am-InGaZnO4, O atom (bonded to 2 In and 1 Ga; 3.84 Å from the defect) at an O vacancy (charge +2; the missing O was bonded to 3 In and 1 Zn; nearest metals Zn at 1.7 Å, In at 2.2 Å, In at 2.3 Å, Ga at 3.1 Å and Ga at 3.3 Å) by DFT-r2SCAN (remark: such values missed their lab check; a learned potential made the glass; includes a lasting rearrangement of the glass) => quadrupole coupling C_Q of ¹⁷O 4.37 MHz, field-gradient asymmetry η 0.39
amorphous In-Ga oxide (In:Ga = 2:1), O atom (bonded to 3 In and 1 Ga; 3.59 Å from the defect) at an O vacancy (charge +2; the missing O was bonded to 1 In and 2 Ga; nearest metals Ga at 2.3 Å, Ga at 2.4 Å, In at 2.4 Å, Ga at 3.1 Å and Ga at 3.1 Å) by DFT-r2SCAN (remark: such values missed their lab check; a learned potential made the glass; the structure isn't a minimum in HSE06; includes a lasting rearrangement of the glass) => quadrupole coupling C_Q of ¹⁷O 3.07 MHz, field-gradient asymmetry η 0.35